DFT results

RPBE//rev-vdW-DF2 run on the reaction N2* → 2 N* on Co/Si-terminated CoSi(100) (remark: not checked against measurements) finished: energy change of the surface reaction, each species adsorbed on its own = 1.34 eV
HISS run on near-interface oxygen vacancy in a-Al2O3/a-InGaZnO4, 0.6 Å into the amorphous Al2O3 from interface 1 (remark: one site in one model; one charge is only metastable; a lower structure may be missing; the same calculation in HSE06 missed its lab check) finished: Fermi level above the amorphous InGaZnO4 VBM at which charge states +2 and 0 have equal formation energy = 5.06 eV
HISS run on water interstitial (H2O or 2 OH) in a-InGaZnO4 (quench rate 270 K ps⁻¹), at a site beside a void where it rests at charge 0 as two hydroxyls, with O bonded to Ga at 2.04 Å, In at 2.15 Å, In at 2.27 Å, and O bonded to Zn at 2.00 Å, In at 2.22 Å, In at 2.35 Å (remark: a learned potential made the glass; not checked against measurements, and a related check on crystals missed; one site in one model) finished: energy of the dissociated state (two OH groups) relative to the molecular state = -0.30 eV
transition-state theory on rev-vdW-DF2//r2SCAN+rVV10 run on clean Ru(0001), (2,4-dimethylpentadienyl)(ethylcyclopentadienyl)ruthenium adsorbed on a full inhibitor layer of acetic acid (bound by AcOH → C2H3O2* + ½ H2; 7.6 per nm²), less one molecule per cell,, 1.57 nm² cell, gas at 10 Pa (remark: not checked against measurements; with estimated vibrations) finished: lg θeq for molecular adsorption at 250 °C, with no reactions considered = -11.4
DFT-r2SCAN run on cubic Mo in Im-3m, free-standing 4.01 nm thick (110) film, 18 atomic layers (remark: not checked against measurements) finished: per-atom excess energy E_exc vs. bulk (0 K) = 0.149 eV atom⁻¹, excess energy per unit nominal surface area at 0 K = 3.04 J/m2
DFT-PBEsol run on polar orthorhombic (Pca21) Hf0.5Zr0.5O2 with La on 6.25% of the cation sites, Ga on 6.25% of the cation sites and compensating vacancies on 3.12% of the O sites, stress-free, one quasi-random Hf14Zr14La2Ga2O62 cell, single domain, axis 1 the long one and 3 along the polarization as counted from fluorite (remark: not checked against measurements) finished: d33 = -2.4 pm/V, d31 = -1.4 pm/V, d32 = -2.7 pm/V, d15 = -1.8 pm/V, d24 = 6.4 pm/V, clamped-film piezoelectric coefficient d33,f along c = -3.76 pm/V
r2SCAN on r2SCAN+rVV10 geometries run on a free-standing (100) film of 6 cation layers cut from rutile (P42/mnm) TiO2, 2×2 cell, with 5 H2O taken up on each face per 54 Å² cell (remark: not checked against measurements; these methods wrongly put other TiO2 phases below rutile) finished: 0 K formation energy E_f relative to bulk rutile (P42/mnm) and H2O(g) = -135.9 meV per cation
r2SCAN+rVV10 run on β-Si3N4(0001) (6.0 OH/nm², 6.0 NH/nm²) after Cl substitution of 6.0 OH/nm², reaction OH(surface) + 1/2 Cl2(g) → Cl(surface) + 1/2 O2(g) + 1/2 H2(g), 1.50 nm² cell (remark: not checked against measurements; the starting surface has a lower form) finished: mean ΔE_rxn from zero up to this coverage = 1.78 eV
ωB97M-V//r2SCAN+rVV10 run on amorphous Al2O3 with 7.2 OH/nm², reaction [C5H7O2]* + Mo(cht)(CO)3 → [C5H7O2]Mo(cht)(CO)2* + CO (Mo(cht)(CO)3 = tricarbonyl(cycloheptatriene)molybdenum) at a full inhibitor layer of acetylacetone (enol) (bound by Hacac + OH* → C5H7O2* + H2O; 3.6 per nm²), 1.11 nm² cell (remark: not checked against measurements; an unconfirmed saddle; one patch of a glass that a learned potential made; the slab has a lower form) finished: TS energy relative to separated reactants = 0.85 eV, Ea from the adsorbed state = 1.62 eV
DFT-r2SCAN run on diamond cubic Si, nearest-neighbor B(Si)–Sb(Si) pair, charge 0, C3v symmetry, local vibrational mode: the highest of 2, 2-fold degenerate finished: isotopic shift Δν in the harmonic approximation (¹⁰B relative to ¹¹B at the B atom of the defect) = 24.9 1/cm
HSE06 on r2SCAN geometries run on amorphous indium gallium zinc oxide with an atomic ratio of In:Ga:Zn = 1:3:6, Zn atom (neighbours O at 1.86, 1.90, 1.92 and 2.28 Å; nearest metal Zn at 2.89 Å; 2.9 Å from the defect) at interstitial H (charge 0; as H on metal; nearest metals Zn at 1.8 Å, Ga at 2.8 Å, Zn at 2.9 Å, Zn at 3.0 Å and Zn at 3.2 Å) (remark: a learned potential made the glass; the structure isn't a minimum in HSE06; the isotropic part lacks core polarization; this form is never the stable one in HSE06) finished: ⁶⁷Zn isotropic hyperfine parameter A_iso = -4.9 MHz, ⁶⁷Zn hyperfine principal value (smallest in magnitude) = -4.7 MHz, ⁶⁷Zn hyperfine coupling Ayy (intermediate-magnitude principal value) = -4.8 MHz, largest-magnitude principal value of the ⁶⁷Zn hyperfine tensor = -5.0 MHz
LC-ωPBE-D3(BJ)/SMD//B3LYP-D4 with no outer waters run on reaction [VOF2(H2O)3]⁺ + HF ⇌ [VOF2(HF)(H2O)2]⁺ + H2O in aqueous solution (remark: not checked against measurements, and ωB97M-V/SMD's mean absolute error on binding constants is 8.1 log units) finished: logarithm of the equilibrium constant (log_10 K) at 25 °C = -4.2
one-shot HSE06 on r2SCAN+rVV10 orbitals and geometries run on 2-cation-layer unsupported (101) slab of polar Pmn2_1 HfO2, indexed on a 3.4 × 5.1 × 3.8 Å cell, bare, faces named by its polarization as cut (remark: not checked against measurements) finished: parent bulk phase energy with the monoclinic (P21/c) bulk set to zero = 136.2 meV per cation
a collision-limit estimate on PBE0-D3(BJ) run on gas-phase reaction TeCl(OMe) → TeCl + OMe (remark: not checked against measurements; spin-orbit coupling is treated only roughly) finished: upper-limit estimate of log10(k∞ / s⁻¹) at T = 200 °C = -5.1, upper-limit estimate of log10(k∞ / s⁻¹) at T = 300 °C = -1.1, upper-limit estimate of log10(k∞ / s⁻¹) at T = 400 °C = 1.6
transition-state theory on r2SCAN+rVV10 run on clean CoSi2(111) whose top three atomic planes are Si, Co and Si, in that order, H2 adsorbed, 1.10 nm² cell (remark: not checked against measurements) finished: log10 of the pre-exponential factor for molecular desorption in s⁻¹ at 250 °C = 11.0, log10 k_des (k_des in s⁻¹) for desorption of the intact molecule at 150 °C = 11.5, log10 k_des (k_des in s⁻¹) for desorption of the intact molecule at 250 °C = 11.4, log10 k_des (k_des in s⁻¹) for desorption of the intact molecule at 350 °C = 11.3, log10 k_des (k_des in s⁻¹) for desorption of the intact molecule at 450 °C = 11.2
r2SCAN + spin-orbit coupling run on hexagonal LaTiGe3 in P63/mmc, r2SCAN structure finished: Fermi velocity averaged over the Fermi surface = 5.17 ×10⁵ m/s